[r²SCAN on HSE06 geometries] 2H-AlN, aluminum–nitrogen divacancy (V_Al–V_N), charge -1, spin 1/2, about Cs symmetry, nucleus: Al with 4 N at 1.88 to 1.90 Å, 3.02 Å from the atom with the most spin, mean of 2 alike: ²⁷Al quadrupolar coupling constant = -2.17 MHz, Voronoi spin population of the atom = 0.003 electrons
[HSE06] alpha-Al2O3, aluminum interstitial (Al_i), charge -2, spin 1/2, about C3 symmetry, nucleus: Al with 6 O at 2.00 to 2.14 Å, 2.41 Å from the atom with the most spin (remark: the state is in doubt): ²⁷Al quadrupolar coupling constant = -13.5 MHz, electric field gradient asymmetry parameter = 0.00, Voronoi spin population of the atom = 0.015 electrons, s contribution to the site's PAW-sphere spin magnetisation = 0.006 electrons, integrated p spin density inside the atomic PAW sphere = 0.003 electrons, d contribution to the site's PAW-sphere spin magnetisation = 0.001 electrons